Calculations on AuIn5Te8 in #111 (temperature: 300) with r²SCAN+rVV10 yield a lattice thermal conductivity along the most conductive direction at room temperature (BTE, r2SCAN) of 0.89 W m⁻¹ K⁻¹, an average LTC at room temperature excluding isotope scattering, from r2SCAN Boltzmann transport calculations of 0.74 W m⁻¹ K⁻¹, a four-phonon contribution to the total scattering rate of heat-carrying phonons at room temperature (BTE, r2SCAN) of 21.9 %, a MFP below which phonons contribute 50% of κ_lat at room temperature (r²SCAN, BTE) of 9.3 nm, an a-axis lattice thermal conductivity at room temperature (r2SCAN, phonon BTE) of 0.89 W m⁻¹ K⁻¹ and a component of the lattice thermal conductivity tensor along b at room temperature (DFT-r2SCAN, BTE) of 0.89 W m⁻¹ K⁻¹.
Calculations on TmHO in #62 (temperature: 300) with r²SCAN yield a lattice thermal conductivity along the most conductive direction at room temperature (BTE, r2SCAN) of 17.45 W m⁻¹ K⁻¹, an average LTC at room temperature excluding isotope scattering, from r2SCAN Boltzmann transport calculations of 16.42 W m⁻¹ K⁻¹, a four-phonon contribution to the total scattering rate of heat-carrying phonons at room temperature (BTE, r2SCAN) of 5.3 %, a MFP below which phonons contribute 50% of κ_lat at room temperature (r²SCAN, BTE) of 68.5 nm, an a-axis lattice thermal conductivity at room temperature (r2SCAN, phonon BTE) of 17.07 W m⁻¹ K⁻¹ and a component of the lattice thermal conductivity tensor along b at room temperature (DFT-r2SCAN, BTE) of 17.45 W m⁻¹ K⁻¹.
Calculations on ZnGa2ON2 in P3m1 (temperature: 300) with r²SCAN+rVV10 yield a lattice thermal conductivity along the most conductive direction at room temperature (BTE, r2SCAN) of 68.16 W m⁻¹ K⁻¹, an average LTC at room temperature excluding isotope scattering, from r2SCAN Boltzmann transport calculations of 62.20 W m⁻¹ K⁻¹, a four-phonon contribution to the total scattering rate of heat-carrying phonons at room temperature (BTE, r2SCAN) of 6.8 %, a MFP below which phonons contribute 50% of κ_lat at room temperature (r²SCAN, BTE) of 160.0 nm, an a-axis lattice thermal conductivity at room temperature (r2SCAN, phonon BTE) of 68.16 W m⁻¹ K⁻¹ and a component of the lattice thermal conductivity tensor along b at room temperature (DFT-r2SCAN, BTE) of 68.16 W m⁻¹ K⁻¹.
With r²SCAN, we obtain for lanthanum strontium aluminate in #107 a lattice thermal conductivity along the most conductive direction at room temperature (BTE, r2SCAN) of 10.06 W m⁻¹ K⁻¹.